Task: estimate the B3LYP-D4/C-PCM with 12 explicit outer waters result for [VO(H3SiO4)(H2O)4]+ in water (octahedral, doublet, ligand bound by 1 O, protonated at O ×3; ligand, in any protonation state: silicate).
Answer: average distance between V and the ligand's coordinating O 1.934 Å, average V–O(oxo) bond length 1.597 Å, average V–O_w bond distance 2.118 Å, number of H-bonds donated to outer-shell waters 9 and number of HOH···solute hydrogen bonds from the outer waters 3